Calculated properties

hydrogen-terminated diamond (111) surface with one H on each surface C, band of the antisymmetric Hf-Cl stretch of Cl bonded to Hf (2 modes per cell) at the reacting site after the step C-H* + HfCl4 → C-HfCl3* + HCl, cell covering 0.9 square nanometres | r2SCAN+rVV10 (remark: the product may have lower forms) | d_avg of the bonds involved in the stretching mode: 2.322 Å | longitudinal Cartesian force constant between the bonded atoms: 14.8 eV/Å²
hydroxylated (-111) surface of monoclinic ZrO2 with 4.5 bridging OH groups per nm², band of the O-H stretch of OH bonded to two Zr (6 modes per cell), cell covering 1.3 square nanometres | r2SCAN+rVV10 | d_avg of the bonds involved in the stretching mode: 0.964 Å | longitudinal Cartesian force constant between the bonded atoms: 48.3 eV/Å²